First-principles data

crystal	case	theory	remark	thermodynamic threshold (T = 0 K) [eV]
the gas-phase dissociative ionization e⁻ + GaH2Br → GaHBr + H⁺ + 2 e⁻	-	r2SCAN-D4//ωB97X-D3(BJ)	not checked against measurements	16.77
the gas-phase dissociative electron attachment e⁻ + ReO2(OH) → ReO(OH) + O⁻	-	r2SCAN-D4//ωB97X-D3(BJ)	not checked against measurements	5.71
ionizing collision of an electron with a free TaOF3 molecule producing TaF3 + O⁺ + 2e	-	CCSD(T)//ωB97X-D3(BJ)	not checked against measurements	21.44
the gas-phase dissociative ionization e⁻ + SnCl2(NH2) → SnCl(NH2) + Cl⁺ + 2 e⁻	-	r2SCAN-D4//ωB97X-D3(BJ)	not checked against measurements	15.16
Ru(CO)3⁻ + C2H4⁺ ion-pair channel of gas-phase Ru(C2H4)(CO)3 under electron impact	-	r2SCAN-D4//ωB97X-D3(BJ)	not checked against measurements	9.77
the gas-phase dissociative electron attachment e⁻ + InCl2Br → InClBr + Cl⁻	-	CCSD(T)//ωB97X-D3(BJ)	not checked against measurements	0.14
the gas-phase dissociative ionization e⁻ + CoH2Cl → CoH2⁺ (rearranged) + Cl + 2 e⁻	-	r2SCAN-D4//ωB97X-D3(BJ)	not checked against measurements; a ground state's spin is unsure; a species has a lower, rearranged form	10.39
the gas-phase dissociative ionization e⁻ + BCl2(acac) → BCl2 + acac⁺ (rearranged) + 2 e⁻	acac: acetylacetonato	B2GP-PLYP-D3(BJ)//ωB97X-D3(BJ)	not checked against measurements	14.10
gas-phase dissociative ionization e⁻ + Ni(CO)2(SMe2) → Ni(CO)2 + Me2S⁺ + 2 e⁻	-	r2SCAN-D4//ωB97X-D3(BJ)	not checked against measurements	9.74
dissociative electron capture by AuI yielding Au⁻ + I in the gas phase	-	B2GP-PLYP-D3(BJ)//ωB97X-D3(BJ)	not checked against measurements; includes a large, rough spin-orbit shift	0.18
ion-pair production in the gas phase (e + CHClI2 → CClI2⁺ + H⁻ + e)	-	CCSD(T)//ωB97X-D3(BJ)	not checked against measurements	10.77
the gas-phase dissociative electron attachment e⁻ + MoCl2(NCMe)2 → MoCl(NCMe)2 + Cl⁻	NCMe: acetonitrile	PBE0-D3(BJ)//ωB97X-D3(BJ)	not checked against measurements	1.02
gas-phase DEA channel SbCl2(SH) + e⁻ → SbCl2⁻ + SH	-	ωB97M-V//ωB97X-D3(BJ)	not checked against measurements; a ground state's spin is unsure	0.67
gas-phase dissociative electron attachment e⁻ + ZnEt(iBu) → Zn(iBu)⁻ + C2H5	-	ωB97M-V//ωB97X-D3(BJ)	not checked against measurements	2.06
gas-phase dissociative electron attachment e⁻ + GaCl2(NEt2) → GaCl(NEt2)⁻ + Cl	-	B2GP-PLYP-D3(BJ)//ωB97X-D3(BJ)	not checked against measurements	2.04
ion-pair production in the gas phase (e + MgI2 → MgI⁺ + I⁻ + e)	-	r2SCAN-D4//ωB97X-D3(BJ)	not checked against measurements	7.86
the gas-phase dissociative electron attachment e⁻ + Hf(NEtMe) → Hf + NEtMe⁻	-	B2GP-PLYP-D3(BJ)//ωB97X-D3(BJ)	not checked against measurements; an atom's spin-orbit lowering may be too small	3.43
gas-phase dissociative ionization e⁻ + TeCl(OMe) → Te(OMe)⁺ + Cl + 2 e⁻	-	B2GP-PLYP-D3(BJ)//ωB97X-D3(BJ)	not checked against measurements	10.91
gas-phase dissociative electron attachment e⁻ + WO2(NMe2) → WO2 + NMe2⁻	-	r2SCAN-D4//ωB97X-D3(BJ)	not checked against measurements	3.85
gas-phase dissociative ionization e⁻ + BMe2I → BMeI + CH3⁺ + 2 e⁻	-	PBE0-D3(BJ)//ωB97X-D3(BJ)	not checked against measurements	14.32
gas-phase dissociative ionization e⁻ + Hf(MeCp)2Me → Hf(MeCp)Me + MeCp⁺ + 2 e⁻	-	r2SCAN-D4//ωB97X-D3(BJ)	not checked against measurements; a ground state's spin is unsure	12.46
gas-phase dissociative ionization e⁻ + BMe2(PH3) → BMe2⁺ + PH3 + 2 e⁻	-	r2SCAN-D4//ωB97X-D3(BJ)	not checked against measurements	7.12
electron-impact cracking of CF3CF=CHF gas to F⁺ + CF3CCHF + 2e⁻	parent molecule: (Z)-1,2,3,3,3-pentafluoropropene	ωB97M-V//ωB97X-D3(BJ)	-	22.70
ionizing collision of an electron with a free WFCl5 molecule producing WCl5 + F⁺ + 2e	-	B2GP-PLYP-D3(BJ)//ωB97X-D3(BJ)	not checked against measurements	21.24